Computed values

| formula | space group | functional | result |
|---|---|---|---|
| NiSnP | #14 | HSE | calculated band gap in the presence of spin-orbit coupling 0.00 eV |
| K2PtAs2 | #63 | r2SCAN+rVV10 | mh* (∥ c) 0.16 m₀; hole mass along the b-axis 12 m₀; mh* (∥ a) 16 m₀ |